Simulation summary

Task: estimate the r2SCAN meta-GGA result for the (111) surface of Ti3TlC (Pm-3m).
Answer: WF 4.5 eV

Q: What does r2SCAN meta-GGA give for the (331) surface plane of full-Heusler InTiNi2 (NSP calculation)?
A: The WF is 4.0 eV.

Q: What does r2SCAN meta-GGA give for the (231) surface plane of Al4Mn (I4/m, no. 87)?
A: The WF is 4.1 eV.

Task: estimate the r²SCAN+rVV10 result for the (11-22) surface plane of Sn2Ba (P-3m1, no. 164).
Answer: WF 3.3 eV

Task: estimate the r2SCAN meta-GGA result for the (10-12) surface plane of Fe2TlCl6 (P-31m, no. 162).
Answer: WF 5.9 eV

Task: estimate the r2SCAN meta-GGA result for the (110) surface of Mg3SnO (Pm-3m).
Answer: WF 2.7 eV

Task: estimate the r2SCAN meta-GGA result for the (100) surface of SrLa5In6 (Immm).
Answer: WF 3.4 eV

Task: estimate the r²SCAN+rVV10 result for the (10-1) surface plane of Tb3As2S (C2/m, no. 12).
Answer: WF 3.1 eV

Q: What does r2SCAN meta-GGA give for the (110) surface plane of Cu2Sc (I4/mmm, no. 139)?
A: The WF is 3.9 eV.

Q: What does r2SCAN meta-GGA give for the (001) surface plane of TbB2C2 (P4/mbm, no. 127)?
A: The WF is 3.2 eV.

Task: estimate the r2SCAN meta-GGA result for the (100) surface of Ag5Au4Zn2 (P2/m).
Answer: WF 4.5 eV

Task: estimate the r2SCAN meta-GGA result for the (100) surface of La5Si3O (I4/mcm).
Answer: WF 2.2 eV